Simulation summary

PBEsol predicts that CdPtNb6 [Pm-3, cubic] has an electron-phonon-coupling-weighted log-average phonon energy of 12.5 meV, a clean-limit London penetration depth of 91 nm, a coherence length ξ of the defect-free superconductor of 7 nm, a superconducting gap variation over the Fermi surface of 33 % and a λ⟨ω²⟩ of 359 meV².
PBEsol gives RhPb [P63/mmc] an electron-phonon-coupling-weighted log-average phonon energy of 8.3 meV and a λ⟨ω²⟩ of 40 meV².